First-principles data

## Pt3TeSe5 (space group No. 156)
HSE06+D3(BJ) results
density of states within about 0.2 eV of the Fermi level: 0.227 states/eV per atom

## Ta2V2CN (space group No. 164)
vdW-DF3-opt1 results
density of states within about 0.2 eV of the Fermi level: 0.479 states/eV per atom

## Ga4NP2Sb (space group No. 156), under uniaxial strain of +1% in the [1-100] direction
r2SCAN+rVV10 results
density of states within about 0.2 eV of the Fermi level: 0.093 states/eV per atom

## CdPtNiZn (space group No. 119)
LDA results
density of states within about 0.2 eV of the Fermi level: 0.332 states/eV per atom
mean Fermi velocity: 7.803 10⁵ m/s

## Fe3SnAl2 (space group P4/mmm)
vdW-DF-cx results
remark: doubtful: the cell isn't fully relaxed
density of states within about 0.2 eV of the Fermi level: 0.952 states/eV per atom
spin polarisation near the Fermi level: -56.58 %
largest spin moment on one atom: 0.719 μB

## Ti2PtSi2 (space group No. 127)
MS-B86bl results
density of states within about 0.2 eV of the Fermi level: 0.595 states/eV per atom

## WCo2Cu (space group No. 139)
PBEsol results
density of states within about 0.2 eV of the Fermi level: 0.551 states/eV per atom
mean Fermi velocity: 3.887 10⁵ m/s
shear modulus (Hill average): 118.9 GPa
Young's modulus (Hill average): 312.4 GPa
elastic constant C11: 367.2 GPa
elastic constant C12: 223.5 GPa

## LuNi4Ge (space group No. 216)
HSE06 results
density of states within about 0.2 eV of the Fermi level: 0.491 states/eV per atom

## ordered NbSe0.75S0.25 (space group No. 187), at p = 5 GPa
PBEsol results
remark: doubtful: the average over energy may be far from the value at the Fermi level itself, and can even change the other way
density of states within about 0.2 eV of the Fermi level: 0.513 states/eV per atom

## InGa2PBi2 (space group No. 156)
TASK results
density of states within about 0.2 eV of the Fermi level: 0.092 states/eV per atom

## TiPt2 (space group Immm)
HSE06 results
density of states within about 0.2 eV of the Fermi level: 0.366 states/eV per atom
mean Fermi velocity: 6.052 10⁵ m/s
shear modulus (Hill average): 87.36 GPa
Young's modulus (Hill average): 233.5 GPa
Poisson's ratio (Hill average): 0.336
longitudinal speed of sound in a polycrystal: 4.702 km/s

## CaTi2N3 (space group No. 71)
TM results
density of states within about 0.2 eV of the Fermi level: 0.381 states/eV per atom

## Ag2In2Se3S (space group No. 6), under uniaxial strain of +2% in the [010] direction
OFR2 results
density of states within about 0.2 eV of the Fermi level: 0.047 states/eV per atom
energy relative to the unstrained cell: 1.489 meV/atom
uniaxial stress, positive in tension: 0.720 GPa

## W3Cr5 (space group P4/mmm)
LAK results
density of states within about 0.2 eV of the Fermi level: 0.528 states/eV per atom

## BaSrMg4In2Ga2 (space group No. 38)
HISS results
density of states within about 0.2 eV of the Fermi level: 0.440 states/eV per atom

## Sr2NiO3 (space group No. 71)
PBEsol results
density of states within about 0.2 eV of the Fermi level: 0.330 states/eV per atom
spin polarisation near the Fermi level: -25.27 %
shear modulus (Hill average): 68.14 GPa
Young's modulus (Hill average): 170.8 GPa
largest spin moment on one atom: 0.128 μB
Poisson's ratio (Hill average): 0.253

## Bi2AsN (space group P4/mmm)
r2SCAN results
density of states within about 0.2 eV of the Fermi level: 0.183 states/eV per atom

## Ba2Zn3Ag (space group No. 166)
HSE03+SOC results
density of states within about 0.2 eV of the Fermi level: 0.779 states/eV per atom

## In4Bi (space group P-3m1), +1.6% uniaxial strain along [1-100]
LDA results
density of states within about 0.2 eV of the Fermi level: 0.417 states/eV per atom
energy relative to the unstrained cell: 0.598 meV/atom
uniaxial stress, positive in tension: 0.452 GPa

## TiTaNbIr (space group No. 216), -1% isotropic strain within the (001) plane
r2SCAN results
density of states within about 0.2 eV of the Fermi level: 0.738 states/eV per atom
mean Fermi velocity: 3.626 10⁵ m/s
energy relative to the unstrained cell: 3.696 meV/atom
mean in-plane stress, positive in tension: -3.782 GPa

## SrSn4 (space group I4/mmm)
r2SCAN results
density of states within about 0.2 eV of the Fermi level: 0.431 states/eV per atom

## AlB2-type zirconium boride
TPSS results
density of states within about 0.2 eV of the Fermi level: 0.101 states/eV per atom

## WSiC2 (space group No. 186)
BEEF-vdW results
density of states within about 0.2 eV of the Fermi level: 0.377 states/eV per atom

## Ag2InSnSb2 (space group No. 160)
HSEsol results
density of states within about 0.2 eV of the Fermi level: 0.303 states/eV per atom